According to GLLB-SC, Ge2Y2Te5 (space group P-3m1) (-1.5% uniaxial strain along [1-100]) has a directionally averaged hole effective mass (harmonic mean) of 0.584 m_0.

According to PBE, wurtzite-derived ZnSiN2 (+4.5% shear deformation between [010] and [001]) has a directionally averaged hole effective mass (harmonic mean) of 1.166 m_0, an E(ε) − E(0) of 7.339 meV/atom and a τ of 4.935 GPa.

At the PBE level, Na2ZnSiO4 (space group Pc) (+2.4% biaxial strain in the (001) plane, other dimensions held) (remark: doubtful) shows a directionally averaged hole effective mass (harmonic mean) of 5.314 m_0.

At the PBE+D3(BJ) level, Sn3S4Se2 (space group P-3m1) (+1.5% biaxial strain parallel to (0001), zero out-of-plane strain) shows a directionally averaged hole effective mass (harmonic mean) of 0.728 m_0.

According to LDA, Zn4S3Se (space group Pm) (+1.5% uniaxial deformation along [001]) has a directionally averaged hole effective mass (harmonic mean) of 0.390 m_0, an E(ε) − E(0) of 1.140 meV/atom and a longitudinal stress in uniaxial tension (+) or compression (−) of 1.301 GPa.

At the r2SCAN level, WMoSe2Te2 (space group P3m1) shows a directionally averaged hole effective mass (harmonic mean) of 0.965 m_0.

At the RPBE level, CsPd2O3 (space group R-3m) (remark: doubtful) shows a directionally averaged hole effective mass (harmonic mean) of 1.120 m_0.

At the PBEsol level, Cd3ZnTe4 (space group Cm) (+3% biaxial strain in the (001) plane) shows a directionally averaged hole effective mass (harmonic mean) of 0.191 m_0, an E(ε) − E(0) of 9.742 meV/atom and a mean in-plane stress σ∥ (positive = tensile) of 1.629 GPa.

At the PBE+D3(BJ) level, WSeTe (space group P-6m2) (+1.5% biaxial strain parallel to (0001), zero out-of-plane strain) (remark: doubtful) shows a directionally averaged hole effective mass (harmonic mean) of 0.585 m_0.

According to GFN1-xTB (tight binding), rutile (TiO2) (-1.6% uniaxial deformation along [001]) has a directionally averaged hole effective mass (harmonic mean) of 0.890 m_0, an E(ε) − E(0) of 1.990 meV/atom and a longitudinal stress in uniaxial tension (+) or compression (−) of -4.331 GPa. In experiments on unstrained TiO2 (anatase, I41/amd), the hole mass is 0.8 m_e.

At the r2SCAN+rVV10 level, Mg4Ga2O7 (space group P63/mmc) (pressure: 4 GPa) shows a directionally averaged hole effective mass (harmonic mean) of 2.613 m_0.

At the PBEsol level, Ba2HgB2O6 (space group R-3m) shows a directionally averaged hole effective mass (harmonic mean) of 1.389 m_0.

At the revPBE+D3(BJ) level, NaP2BiSe6 (space group P21) (+1% biaxial strain parallel to (001)) shows a directionally averaged hole effective mass (harmonic mean) of 1.301 m_0.

At the PBEsol level, PbHgS2 (space group P-4m2) (remark: doubtful) shows a directionally averaged hole effective mass (harmonic mean) of 0.971 m_0.

According to optB88-vdW, W2Mo2SSe7 (space group P3m1) (-2.4% biaxial strain parallel to (0001)) (remark: doubtful) has a directionally averaged hole effective mass (harmonic mean) of 1.403 m_0.

According to r2SCAN, TiWO5 (space group C2) (remark: doubtful) has a directionally averaged hole effective mass (harmonic mean) of 3.157 m_0.

According to r2SCAN, CaSnCdO3 (space group P4mm) has a directionally averaged hole effective mass (harmonic mean) of 1.195 m_0.

At the AM05 level, anhydrite (CaSO4) (-2.4% biaxial strain parallel to (001), zero out-of-plane strain) shows a directionally averaged hole effective mass (harmonic mean) of 3.109 m_0.

According to r2SCAN, YSc2InN4 (space group R-3m) (-3.6% uniaxial deformation along [0001]) has a directionally averaged hole effective mass (harmonic mean) of 0.626 m_0.

At the PBE level, Si2CN4 (space group Aea2) (+3.6% biaxial strain parallel to (001), zero out-of-plane strain) (remark: doubtful) shows a directionally averaged hole effective mass (harmonic mean) of 1.868 m_0.

According to BLYP, P2Se5 (space group Fdd2) has a directionally averaged hole effective mass (harmonic mean) of 0.877 m_0.

At the SCAN level, HfGeTi2O8 (space group Pmm2) (-3% biaxial strain parallel to (001), zero out-of-plane strain) shows a directionally averaged hole effective mass (harmonic mean) of 2.071 m_0.

At the rev-vdW-DF2 level, GeSc4Te7 (space group P-3m1) shows a directionally averaged hole effective mass (harmonic mean) of 0.373 m_0.

According to PBE, ZnPbSeTe (space group P3m1) has a directionally averaged hole effective mass (harmonic mean) of 0.401 m_0.

According to PBEsol, ilmenite-type MnGeO3 (space group R-3) (+2% uniaxial strain along [0001]) (remark: doubtful) has a directionally averaged hole effective mass (harmonic mean) of 2.429 m_0.

According to PBE, CaZrCSe (space group P3m1) (remark: doubtful) has a directionally averaged hole effective mass (harmonic mean) of 2.077 m_0.

At the PBE level, orthorhombic BaCO3 (space group Pnma) (remark: doubtful) shows a directionally averaged hole effective mass (harmonic mean) of 3.528 m_0.

According to PBE, CaZnO2 (space group P-4m2) (remark: doubtful) has a directionally averaged hole effective mass (harmonic mean) of 2.801 m_0.

According to r2SCAN, Ga2B3N3P2 (space group Cm) (at the lattice parameters of Al2B3N3P2) has a directionally averaged hole effective mass (harmonic mean) of 0.368 m_0.

At the rev-vdW-DF2 level, Sn3PtSe8 (space group C2/m) shows a directionally averaged hole effective mass (harmonic mean) of 0.296 m_0.

According to PBEsol, LuYAl2O6 (space group P4/mmm) (pressure: 16 GPa) has a directionally averaged hole effective mass (harmonic mean) of 0.706 m_0.

According to PBE, GaAl3O6 (space group R3) (-1.2% biaxial strain in the (0001) plane) has a directionally averaged hole effective mass (harmonic mean) of 1.814 m_0, an E(ε) − E(0) of 4.577 meV/atom and a mean in-plane stress σ∥ (positive = tensile) of -6.481 GPa.